{"formula": "c-In2O3", "case": "W-on-In substitution, 24d Wyckoff site with 6 oxygen neighbors, average site–O distance 2.19 Å", "xc": "r2SCAN with HSE06 band edges", "remark": "a lower state may be missing; a further charge may be stable", "highest stable charge state [e]": 3, "lowest thermodynamically stable charge state [e]": 1}
{"formula": "4H-SiC", "case": "B interstitial defect", "xc": "r2SCAN with HSE06 band edges", "remark": "a lower state may be missing", "highest stable charge state [e]": 3, "lowest thermodynamically stable charge state [e]": -1}
{"formula": "2H-WSe2", "case": "Re-on-W substitution", "xc": "DD-RSH-CAM", "highest stable charge state [e]": 1}
{"formula": "FeSi-type RuSi", "case": "Mo interstitial defect", "xc": "HSE06", "remark": "a lower state may be missing; a further charge may be stable; a charge may not be stable; this method missed its lab check", "highest stable charge state [e]": 3}
{"formula": "polar orthorhombic ZrO2", "case": "C-on-O substitution, site 4a, local environment Zr: 3, O: 1, mean bond length at the site 2.23 Å", "xc": "HSE06", "remark": "a further charge may be stable", "highest stable charge state [e]": 4, "lowest thermodynamically stable charge state [e]": -2}
{"formula": "diamond-cubic Ge", "sg": "Fd-3m", "case": "Ir on Ge's site", "xc": "HSE06", "remark": "a further charge may be stable; this method missed its lab check", "highest stable charge state [e]": 1, "lowest thermodynamically stable charge state [e]": -1}
{"formula": "beta-Si3N4", "sg": "P63/m", "case": "Zn on Si's site", "xc": "r2SCAN with HSE06 band edges", "highest stable charge state [e]": 0.00, "lowest thermodynamically stable charge state [e]": -2}
{"formula": "Si2ON2", "sg": "Cmc21", "case": "Mn interstitial defect", "xc": "HSE06", "remark": "a lower state may be missing; this method missed its lab check", "highest stable charge state [e]": 2, "lowest thermodynamically stable charge state [e]": -3}
{"formula": "HfZrO4", "sg": "P-1", "case": "interstitial H, an ordered alloy", "xc": "DD-RSH-CAM", "remark": "a lower state may be missing; this method missed its lab check", "highest stable charge state [e]": 1, "lowest thermodynamically stable charge state [e]": -1}
{"formula": "MgO", "case": "Pd interstitial defect", "xc": "HSE06", "remark": "a lower state may be missing; a charge may not be stable; this method missed its lab check", "highest stable charge state [e]": 3}
{"formula": "ZnTe", "case": "Cl-on-Te substitution", "xc": "r2SCAN+rVV10 with HSE06 band edges", "remark": "a further charge may be stable; this method missed its lab check", "highest stable charge state [e]": 1, "lowest thermodynamically stable charge state [e]": -1}
{"formula": "rhombohedral Sb2Te3", "case": "B interstitial defect", "xc": "r2SCAN+rVV10 with HSE06 band edges", "remark": "a charge may not be stable; a lower state may be missing; a further charge may be stable; this method missed its lab check", "highest stable charge state [e]": 3}
{"formula": "zinc blende AlP", "case": "Cr interstitial defect", "xc": "r2SCAN with HSE06 band edges", "remark": "a lower state may be missing; a charge may not be stable; a further charge may be stable", "highest stable charge state [e]": 2}
{"formula": "rhombohedral GeTe", "case": "Bi-on-Te substitution", "xc": "r2SCAN+rVV10 with HSE06 band edges", "remark": "this method missed its lab check", "highest stable charge state [e]": 0.00, "lowest thermodynamically stable charge state [e]": -1}
{"formula": "hafnon (HfSiO4)", "case": "La-on-Si substitution", "xc": "r2SCAN with HSE06 band edges", "remark": "a further charge may be stable; this method missed its lab check", "highest stable charge state [e]": 3, "lowest thermodynamically stable charge state [e]": -1}
{"formula": "cubic Sc2O3", "case": "Cr interstitial defect", "xc": "r2SCAN with HSE06 band edges", "remark": "a lower state may be missing; a further charge may be stable; a charge may not be stable; the carriers may be the host's own", "highest stable charge state [e]": 5}
{"formula": "ordered Ga0.125Al0.875N", "sg": "Cm", "case": "P-on-Al substitution, atomically ordered alloy, substitution at the 4b Wyckoff site, 4 neighbouring N atoms, average site–N distance 1.89 Å", "xc": "HSE06", "highest stable charge state [e]": 2, "lowest thermodynamically stable charge state [e]": -2}
{"formula": "ordered inverse spinel SnZn2O4", "sg": "P4122", "case": "Br-on-O substitution, at the 8d position surrounded by 3 Zn and 1 Sn atoms at 2.04 Å on average", "xc": "DD-RSH-CAM", "remark": "a further charge may be stable; this method missed its lab check", "highest stable charge state [e]": 1, "lowest thermodynamically stable charge state [e]": 0.00}
{"formula": "ZnSe", "case": "As interstitial defect", "xc": "DD-RSH-CAM", "remark": "a lower state may be missing; the guest may have taken a host atom's site; a further charge may be stable; this method missed its lab check", "highest stable charge state [e]": 3}
{"formula": "ordered In0.125Al0.875N", "sg": "Cm", "case": "Zn interstitial defect, chemically ordered alloy", "xc": "HSE06", "remark": "a further charge may be stable; a lower state may be missing; this method missed its lab check", "highest stable charge state [e]": 2, "lowest thermodynamically stable charge state [e]": 0.00}
{"formula": "hexagonal La2O3", "sg": "P-3m1", "case": "F on O's site, on the 1a site with 6 La + 6 O neighbours at a mean 2.94 Å", "xc": "r2SCAN with HSE06 band edges", "remark": "a lower state may be missing; a further charge may be stable; this method missed its lab check", "highest stable charge state [e]": 1}
{"formula": "monoclinic HfO2", "sg": "P21/c", "case": "As interstitial defect", "xc": "DD-RSH-CAM", "remark": "a lower state may be missing; this method missed its lab check", "highest stable charge state [e]": 5, "lowest thermodynamically stable charge state [e]": -3}
{"formula": "rhombohedral TiBaO3", "sg": "R3m", "case": "Ge-on-Ba substitution", "xc": "DD-RSH-CAM", "remark": "a further charge may be stable", "highest stable charge state [e]": 2, "lowest thermodynamically stable charge state [e]": 0.00}
{"formula": "GeAsSe", "sg": "Pnna", "case": "Ni interstitial defect", "xc": "DD-RSH-CAM", "remark": "a lower state may be missing; a further charge may be stable; this method missed its lab check", "highest stable charge state [e]": 2, "lowest thermodynamically stable charge state [e]": 0.00}
{"formula": "molybdenite (MoS2)", "sg": "P63/mmc", "case": "Y-on-Mo substitution", "xc": "r2SCAN+rVV10 with HSE06 band edges", "remark": "this method missed its lab check", "highest stable charge state [e]": 0.00}
{"formula": "diamond (C)", "case": "Gd at a substitutional site", "xc": "DD-RSH-CAM", "remark": "this method missed its lab check", "highest stable charge state [e]": 2, "lowest thermodynamically stable charge state [e]": -1}
{"formula": "CaF2", "sg": "Fm-3m", "case": "Cl-on-F substitution", "xc": "r2SCAN with HSE06 band edges", "remark": "a further charge may be stable; the carriers may be the host's own; a charge may not be stable", "highest stable charge state [e]": 4}
{"formula": "GeSi3", "sg": "P-4m2", "case": "Sb on Ge's site, an ordered alloy", "xc": "DD-RSH-CAM", "remark": "a further charge may be stable; this method missed its lab check", "highest stable charge state [e]": 1, "lowest thermodynamically stable charge state [e]": 0.00}
{"formula": "InAs", "case": "Se-on-As substitution", "xc": "r2SCAN+rVV10 with HSE06 band edges", "remark": "a further charge may be stable; this method missed its lab check", "highest stable charge state [e]": 1, "lowest thermodynamically stable charge state [e]": 0.00}
{"formula": "Al3YN4", "sg": "Cm", "case": "Mn-on-Y substitution, chemically ordered alloy", "xc": "DD-RSH-CAM", "remark": "the carriers may be the host's own; a charge may not be stable; a further charge may be stable; this method missed its lab check", "highest stable charge state [e]": 3}
{"formula": "wurtzite CdSe", "sg": "P63mc", "case": "C interstitial defect", "xc": "r2SCAN+rVV10 with HSE06 band edges", "remark": "a lower state may be missing; a charge may not be stable", "highest stable charge state [e]": 3}
{"formula": "ordered PbZr0.5Ti0.5O3", "sg": "R3m", "case": "N-on-O substitution, Wyckoff site 9b, coordinated by 1 Zr, 1 Ti and 1 Pb at an average distance of 2.19 Å", "xc": "r2SCAN with HSE06 band edges", "remark": "a further charge may be stable; this method missed its lab check", "highest stable charge state [e]": 5, "lowest thermodynamically stable charge state [e]": -1}